Simulation summary

Crystal; Symmetry; Case; Theory; Remark; Solution energy (without zero-point energy) [eV]; Solution energy (with zero-point energy from r2SCAN) [eV]
V; Im3̄m; N at an interstitial site, most stable site, N next to 6 V, N taken from NH3 with release of H2; r2SCAN+rVV10 on rescaled r2SCAN geometries; "the same calculation in r2SCAN missed its lab check on heats of solution; run without spin, though r2SCAN would give the crystal moments"; -2.41; -2.82